{"formula": "RbScF2BrCl", "sg": "I4/mmm", "xc": "BEEF-vdW", "volume [Å3/atom]": 25.7}
{"formula": "wurtzite-kesterite ZnAg2SiS4", "case": "+1.5% biaxial strain in the (010) plane", "xc": "r2SCAN+D3(BJ)-ATM", "volume [Å3/atom]": 20.8}